DFT results

| formula | system | functional | remark | result |
|---|---|---|---|---|
| isolated slab of 6 cation layers cleaved from bulk rutile GeO₂ (P42/mnm) along the (110) plane | 2×1 cell, bare, doped with 1 Hf for Ge per 36 Å² cell, dopants in the outermost cation layer | r2SCAN on r2SCAN+rVV10 geometries | the same calculation in r2SCAN+rVV10 missed its lab check | segregation energy from the film's middle (negative if favorable) -0.214 eV per Hf |
| clean Al(110) + 8.9 Br/nm² | recoil ejection of Br from the surface, kick along the outward normal to the Br atom, which has 1 Br-Al bond to the surface and is outermost, 0.90 nm² cell at 0 K | r2SCAN molecular dynamics | not checked against measurements | outward translational energy of desorbed Br₃Al (estimated, 2.707 eV recoil) 0.05 eV; outward translational energy of desorbed Br₃Al (estimated, 2.856 eV recoil) 0.07 eV; outward translational energy of desorbed Br₃Al (estimated, 3.013 eV recoil) 0.20 eV; outward translational energy of desorbed Br₂Al (estimated, 5.022 eV recoil) 1.08 eV; outward translational energy of desorbed Br₂Al (estimated, 6.46 eV recoil) 1.75 eV |
| a-In-Ga-O (cation ratio In:Ga = 1:5) | O atom (neighbours Ga at 1.86 Å (which has 4 O), Ga at 1.91 Å (4 O), Ga at 1.94 Å (4 O); 2.72 Å from the defect) at an O vacancy with one H 3.0 Å away (charge -1; as H on metal; the missing O was bonded to 3 Ga; the metals nearest to the vacant site are Ga at 1.4 Å, Ga at 1.7 Å, Ga at 2.2 Å, Ga at 3.5 Å and Ga at 3.5 Å) | r2SCAN ΔSCF | not checked against measurements; a learned potential made the glass; metals trap two of the electrons, and in HSE06 such forms are almost never as stable as charge +1; includes a lasting rearrangement of the glass; without the cell's charged background, about 0.2 eV higher per unit of positive charge | ΔE_B(O 1s) with respect to the pristine-film O average 0.96 eV |
| amorphous multicomponent oxide with In, Ga and Zn cations in a mole ratio of 1:2:1 | O atom (bonded to 3 Ga; 2.05 Å from the defect) at an O vacancy (charge 0; the missing O was bonded to 1 In and 3 Ga; nearest metals Ga at 1.4 Å, In at 2.0 Å, Ga at 2.3 Å, Ga at 2.6 Å and Ga at 3.5 Å) | r2SCAN | not checked against measurements; a learned potential made the glass; with the core hole its sign may differ | initial-state chemical shift of the O 1s binding energy from its mean in the defect-free film 0.34 eV; change in the atom's initial-state O 1s binding energy on introducing the defect 0.44 eV |